Computed values

At the RPBE level, MgAlInS4 (Imma) shows an energy of mixing from MgIn2S4 and MgAl2S4 in the Fd-3m structure of 19.38 meV/atom.